We ran HSE06-D3(BJ)//r2SCAN+rVV10 on the etch step (*Ge)2GeF2 + F(g) → (*Ge)GeF3 + *Ge• (F• breaking the Ge-Ge back bond; once the site has reacted with 1 F2) on (2×1)-reconstructed Ge(100) carrying one F on every dimer atom (1.28 nm² cell) (remark: not checked against measurements; its electronic state is in doubt) and found that its reaction energy (from the separated reactants to the product) is -2.83 eV.
We ran RPBE//rev-vdW-DF2 on cyclo[C(CHCHO)CHCHCHCH]* + * → cyclo[C(CHCH)CHCHCHCH]* + O* over Rh(100) (remark: not checked against measurements) and found that its reaction energy (each species adsorbed separately) is 0.12 eV.
When the surface reaction NH$_3$_ads → NH$_2$_ads + H_ads on Mo(321) with 7.2 × 10¹⁴ cm⁻² of preadsorbed Br (1.11 nm² cell) is calculated with r2SCAN+rVV10//rev-vdW-DF2 (remark: not checked against measurements), the reaction energy (each species adsorbed separately) is -0.95 eV.
When H–acac bond cleavage in adsorbed Hacac to give acac* and H* on the (100) face of Ir (Hacac: acetylacetone (enol), acac: acetylacetonate) is calculated with rev-vdW-DF2 (remark: not checked against measurements), the reaction energy (each species adsorbed separately) is -0.12 eV.
When the reaction Si-CH3 + HBr → Si-Br + CH4 of one molecule with one Si-CH3 bond in hydrogenated amorphous silicon carbide (SiC:H) with 42% H (modelled as Si40C44H60) (at one 1.89 Å bond picked as typical, with the attacked Si bonded to 4 C, and the leaving C to 3 H and 1 Si at angles of 111°, 111° and 112° to the bond) is calculated with rev-vdW-DF2 on r2SCAN+rVV10 geometries (remark: the same calculation in r2SCAN+rVV10 missed its lab check on reaction energies; the glass is a bond-switching model), the reaction energy (from the free gas and the empty glass, with the by-product removed to the gas, negative if favourable) is -1.27 eV.
We ran optB88-vdW//rev-vdW-DF2 on the reaction Ti(CH3)2(Cp)* → Ti(CH3)(Cp)* + CH3* on Si-terminated TiSi(210) (axes b < c < a) (remark: this method puts whole depositions too far uphill) and found that its reaction energy (each species adsorbed separately) is -0.14 eV.
We ran r2SCAN+rVV10//rev-vdW-DF2 on the surface reaction CHCHCHCHCH_ads → CHCHCCHCH_ads + H_ads on CoSi$_2$(110), Co/Si termination (remark: not checked against measurements) and found that its reaction energy (each species adsorbed separately) is -0.94 eV.
When the etch step (*N)3SiF + HF(g) + HF(g) → (*N)2SiF2 + *NH + HF(g) (HF breaking the Si-N back bond, with a second HF as the proton's relay) on a-Si$_3$N$_4$ surface at coverages of 4.3 nm⁻² for NH$_2$ and 4.3 nm⁻² for NH (at the Si that starts bonded to F at 1.60, N at 1.73, N at 1.76 and N at 1.78 Å, whose 1.78 Å bond breaks, 1.16 nm² cell) is calculated with RPBE//r2SCAN+rVV10 (remark: not checked against measurements; its edge-sharing tetrahedra may be unusually reactive; one patch of a glass that a learned potential made; one site of one small amorphous model; the surface is metastable, as it has a lower form), the reaction energy (from the separated reactants to the separated products) is -1.57 eV, the reaction energy (from the separated reactants to the adsorbed products, before desorption) is -1.72 eV and the desorption energy of the gaseous product is 0.15 eV.